Simulation summary

Calculations on As_S in a sheet of SSeTi (1-in-12 replacement) with DFT (PBE) (remark: doubtful: it includes the strain energy of another functional's geometry) yield a ΔE_sub of 1.94 eV.
With r2SCAN meta-GGA, we obtain for Bi_Ge (site 4 of 6) in Ge6Si in C2/m, no. 12 (1-in-36 replacement) a ΔE_sub of 1.63 eV.
With r²SCAN+rVV10, we obtain for Pd substituting for Cu in CuCo2BiO4 in P-1 (1 in 4) (remark: doubtful: it includes the strain energy of another functional's geometry) a ΔE_sub of -0.70 eV.
With MACE-MPA-0 (machine-learned potential), we obtain for Nb_W in tetragonal Si2W (biaxial ε∥ = -0.5% on (001), doping level 1/9) a ΔE_sub of -0.36 eV.
With RPBE, we obtain for Ni substituting for Co in IrCoCu2Al4 in Cmm2 (1 in 4) (remark: doubtful: it includes the strain energy of another functional's geometry) a ΔE_sub of 0.20 eV.
With DFT-LDA, we obtain for Cl_Se in ordered MoSe0.5Te1.5 in P-6m2, no. 187 (1-in-6 replacement) (remark: doubtful: it includes the strain energy of another functional's geometry) a ΔE_sub of 0.21 eV.
Calculations on Cl_C in CNNbTa in R3m, no. 160 (1-in-7 replacement) with DFT-LDA yield a ΔE_sub of 2.35 eV.
Calculations on Ti_Mo in MoN2Nb in P-6m2, no. 187 (1-in-9 replacement) with MACE-MPA-0 (machine-learned potential) yield a ΔE_sub of -3.43 eV.
Calculations on Si_In in CdIn2O4 in I41/amd, no. 141 (1-in-8 replacement) with DFT (PBE) (remark: doubtful) yield a ΔE_sub of -1.79 eV.
Calculations on Ba substituting for La in LaAl6 in P4/nbm (1 in 4) with r2SCAN meta-GGA yield a ΔE_sub of 1.50 eV.
With r2SCAN meta-GGA, we obtain for Sn substituting for In (site 2 of 4) in In4Ga3AlN8 in P3m1 (1 in 12) a ΔE_sub of 0.65 eV.
Calculations on K substituting for Ag in AgAuF4 in Fmmm (1 in 4) with DFT (PBEsol) yield a ΔE_sub of -4.20 eV.